PET-OMat-S (machine-learned potential) gives Ti₆Ge₂Pt (P6̄2m) an energy of formation of -0.6 eV per atom.

optPBE-vdW gives Ag₂GeSbS₄ (Pmn2₁) (remark: doubtful: it includes the strain energy of another functional's geometry) an energy of formation of -0.2 eV per atom.